Formula, Symmetry, measured, Functional, Remark, Electron-phonon resistivity at 300 K [μΩ-cm]
BaPdAlSi2, I-4m2, -, DFT-PBEsol, -, 25.2
TiB, Cmcm, "TiB (rhombic, Pnma): resistivity = 40 μΩ cm", DFT-r2SCAN, -, 15.1
Ag3O, P-31m, -, DFT-PBEsol, -, 36.4
SnInAg2Ba, I-4m2, -, DFT-r2SCAN, -, 25.8
HfS (hafnium monosulfide), P63/mmc, -, DFT-r2SCAN, doubtful: two programs disagree under PBEsol, 30.8
Mg3CuGa2Al3, P-62m, -, DFT-r2SCAN, -, 8.9
Al4Cu2Pt, Cmmm, -, DFT-r2SCAN, -, 9.0
ZnMo4SiC2, P-6m2, -, DFT-PBEsol, -, 40.0
CuMg2Ba, R3m, -, DFT-PBEsol, -, 30.1
NiIr, Pmmn, -, DFT-PBEsol, -, 11.3
Al3CuTi2, Cmmm, -, DFT-r2SCAN, -, 18.0
Mo2Nb, Cmmm, -, DFT-r2SCAN, -, 4.6